Calculations on Pd4ZrHf2Si4 (space group Immm) with r2SCAN yield a Bader volume averaged over Hf sites of 13.3 Å³, a Bader volume averaged over Zr sites of 15.4 Å³, a Bader volume averaged over Pd sites of 17.8 Å³ and a Bader volume averaged over Si sites of 15.5 Å³.
With r2SCAN, we obtain for Au2BaGe2 (space group I4/mmm) a plasma energy ħω_p of 5.27 eV, an RMS Fermi velocity of 8.32 ×10⁵ m/s, a ρ0λ product of 15.0 ×10⁻¹⁶ Ω m², a plasma frequency along the direction where it is lowest of 5.03 eV, a largest intraband plasma frequency of 5.73 eV and a product of bulk resistivity and mean free path (ρ0λ) along the optimal axis of 13.7 ×10⁻¹⁶ Ω m².
Calculations on AuNiBaP (space group P4/nmm) with r2SCAN yield a lightness (L*) of 72, an a* value of -1, a b* (CIELAB color) of 4 and a chroma C* of 4.
With r2SCAN+U, we obtain for TlV4O10 (space group P-1) an incompressibility of 65 GPa.
With r2SCAN, we obtain for WNi6Ir (space group Fmmm) an ε″ (interband, 3 eV) of 18 and an ε″ (interband, 5 eV) of 7.4.
With r2SCAN, we obtain for BaPdZn (space group P63/mmc) a real part ε1 of the complex permittivity for 633 nm light of -5.6 and an imaginary part of the dielectric function at 633 nm of 14.
Calculations on CuCdSe2O6 (space group P2_1/c) with r2SCAN yield a net magnetization of 0.00 μB/atom.
Calculations on CaPt2Zn3 (space group P6/mmm) with r2SCAN yield a bare conduction-electron plasma energy Ep of 4.74 eV, a lowest of the three principal unscreened plasma energies of 3.58 eV, a lowest bulk plasmon energy of 7.54 eV, a plasmonic quality factor −ε1/ε2 at 633 nm of 1.1, a solar-weighted absorptance of an optically thick sample of 30 % and a daylight transmittance of a 10 nm film of 42 %.